First-principles data

At the r2SCAN level, ordered Al0.5Sc0.5N (C2/m) (+3% equibiaxial strain in (100)) shows a static dielectric constant of 124.0.
At the N12 level, pyrite-type SiN2 (uniaxial strain ∥ [111]: +1%) shows a static dielectric constant of 11.3.
At the PBEsol level, layered hexagonal MoMgN2 (+4.5% equibiaxial strain in (10-10)) shows a static dielectric constant of 18.0.
According to PBEsol, Al5C3N (P6_3mc) (+1.5% equibiaxial strain in (10-10)) has a static dielectric constant of 15.8.
According to r2SCAN, LiRb2CsF4 (Imm2) has a static dielectric constant of 7.2.
At the r2SCAN level, ordered Al0.5In0.5N (P-4m2) (+3% [100] uniaxial strain, lateral dimensions fixed) shows a static dielectric constant of 10.6.
According to GAM, NaAlH4 (sodium aluminium hydride) (Cmcm) has a static dielectric constant of 6.8.
At the r2SCAN level, ordered In0.2Ga0.8As (I-4m2) (same cell size and shape as InGa4P5) shows a static dielectric constant of 12.2.
At the PBEsol level, IrTaSi (F-43m) shows a static dielectric constant of 25.3.
According to r²SCAN+D3(BJ), Cs3K2AuSb2 (R-3m) has a static dielectric constant of 11.4.
According to PBEsol, Pb3ZnSTe3 (Amm2) (remark: doubtful) has a static dielectric constant of 42.5.
According to PBEsol, KY2NbO6 (C2/m) has a static dielectric constant of 14.9.